Computed values

a free-standing (011) film of 8 cation layers cut from polar orthorhombic (Pca21) HfO2, polar axis c, 1×2 cell, with 1 × (O²⁻ added on the positive face and O²⁻ taken off on the negative face) per 74 Å² cell
functional: r2SCAN+rVV10
remark: not checked against measurements
interlayer separation Δz between cation planes 7 and 8 (plane 1 at the positive polar surface): 1.602 Å

a free-standing (101) film of 8 cation layers cut from polar orthorhombic (Pca21) Hf0.5Zr0.5O2, polar axis c, Hf and Zr in alternate planes, with 3 H2O taken up on each face per 37 Å² cell
functional: r2SCAN+rVV10
remark: not checked against measurements; it may have no barrier to the lower form; only metastable
interlayer separation Δz between cation planes 7 and 8 (plane 1 at the positive polar surface): 1.859 Å

Pca2_1 ZrO$_{2}$ (001) slab in vacuum (12 cation layers), polar c axis, F⁻ adsorption on the positive face and F-for-O substitution on the negative face, 1 of each per 27 Å² surface cell
functional: r2SCAN+rVV10
remark: not checked against measurements
interlayer separation Δz between cation planes 7 and 8 (plane 1 at the positive polar surface): 2.540 Å
interlayer separation Δz between cation planes 8 and 9 (plane 1 at the positive polar surface): 2.542 Å
interlayer separation Δz between cation planes 9 and 10 (plane 1 at the positive polar surface): 2.538 Å
interlayer separation Δz between cation planes 10 and 11 (plane 1 at the positive polar surface): 2.557 Å
interlayer separation Δz between cation planes 11 and 12 (plane 1 at the positive polar surface): 2.518 Å